Within GW (G0W0@PBE), ordered Mg₀.₇₅Zn₀.₂₅O (space group Cmmm) is found to have a calculated energy band gap of 5.63 eV. ordered InGa₀.₅Al₀.₅O₃ (space group P6̄m2) (+2% biaxial strain in the (11-20) plane, other dimensions held) was studied in HSE06@PBE, where its calculated energy band gap equals 3.11 eV. 4H-ZnS (space group P63mc) was studied in DFT (LDA), where its calculated energy band gap equals 2.09 eV. As measured, it has a band gap of 3.85 eV (4H). SnPb3 (space group P-4m2) was studied in DFT-PBE, where its volume equals 42.1 Å^3/atom. Within PBE+D3(BJ), CdCl2 (space group R-3m) (+1% biaxial strain in the (0001) plane) is found to have a cell parameter a of 3.896 Å, a cell parameter along the c axis of 17.29 Å, a D_calc of 4.018 g/cm3, an average distance from each atom to its closest neighbor of 2.662 Å, a shortest Cl–neighbor distance in the first coordination shell of 2.662 Å and a longest Cl–X distance (X = first-shell neighbor) of 2.662 Å. In the lab, unstrained CdCl2 (CdCl2 type, R-3m) shows a = 3.846 Å. In the lab, unstrained CdCl2 (R-3m) shows a density of 4.047 g/cm³ (298 K, specific gravity). Within PBE0@PBE, CsPbSnI₅ (space group Fmmm) (+0.5% uniaxial strain along [010]) is found to have a calculated smallest valence-to-conduction band gap at the same k-point of 3.332 eV. D022 TiAl₃ (space group I4/mmm) was studied in DFT-PBEsol, where its formation energy per atom equals -0.41 eV atom⁻¹. Experiment gives it a formation enthalpy of -34 kcal/mol, or -0.369 eV/atom. Within DFT-PBE, ordered Sn₀.₅Ge₀.₂₅Si₀.₂₅ (space group Pmm2) (+0.5% uniaxial strain along [001]) is found to have a strain energy of 0.133 meV per atom and a uniaxial normal stress (compression negative) of 0.305 GPa. Within vdW-DF-cx, ordered CuIn₀.₇₅Al₀.₂₅O₂ (space group C2/m) (-0.75% biaxial strain in the (001) plane) is found to have a CBM effective mass of 0.49 m0. Within DFT-HSE06, YMoSe₃ (space group P3m1) is found to have a largest local magnetic moment (spin contribution) of 1.827 μ_B. MoGeSi (space group P2₁/m) (+2% uniaxial strain along [100]) was studied in DFT-PBE, where its volume equals 15.3 Å^3/atom. Within DFT-r2SCAN, ordered CGe₀.₅Si₂.₅ (space group Cmm2) is found to have an average DOS within approximately ±0.2 eV of the Fermi level of 0.065 states/eV per atom. ordered In₀.₆Ga₀.₄As (space group I4̄m2) (-1.5% biaxial strain in the (100) plane) was studied in LAK, where its volume equals 26.9 Å^3/atom. InGaZnO₄ (space group R3m) (-1% biaxial strain in the (0001) plane) was studied in DFT-PBEsol, where its calculated energy band gap equals 1.18 eV. In the lab, unstrained InGaZnO4 (phase not stated) shows a band gap of 3.4 eV. Within MACE-MPA-0 (machine-learned potential), MgHg3O4 (space group Amm2) (remark: without LO-TO splitting) is found to have an ω_max(Γ) of 502 cm^-1. Within PET-MAD-S 1.6 (machine-learned potential), ZnHfP2 (space group R3m) is found to have a Voigt–Reuss–Hill shear modulus of 17.90 GPa, an aggregate Young's modulus Y (VRH) of 49.49 GPa, an elastic constant C11 of 110.8 GPa, an elastic constant C12 of 56.38 GPa, an elastic constant C13 of 48.27 GPa and an elastic constant C33 of 104.3 GPa. In2B2N3P (space group Cm) was studied in DFT-r2SCAN, where its calculated energy band gap equals 0.22 eV. SrVAs₂ (space group P2₁/c) was studied in DFT-PBEsol, where its largest local magnetic moment (spin contribution) equals 1.082 μ_B. Pb₆SnSe₇ (space group I4/mmm) (+2% uniaxial strain along [001], other dimensions held) was studied in DFT-r2SCAN, where its calculated energy band gap equals 0.42 eV. Within DFT (LDA), ordered HgBr₀.₅I₀.₅ (space group I4mm) (+3% biaxial strain in the (110) plane, other dimensions held) is found to have a calculated energy band gap of 1.15 eV. Pt₃Ni₃Sn₂ (space group P4̄m2) was studied in DFT-PBEsol, where its volume equals 14.4 Å^3/atom. Within DFT-PBEsol, PbHgZn₃S₅ (space group R3m) is found to have a volume of 22.8 Å^3/atom. MnPtTe₂ (space group Imm2) was studied in DFT-PBEsol, where its formation energy per atom equals -0.09 eV atom⁻¹. Within GFN1-xTB (tight binding), diamond cubic Si (space group Fd-3m) is found to have a bulk modulus B0 of 84 GPa. In the lab, Si (Fd-3m) shows a bulk modulus of 98 GPa (diamond).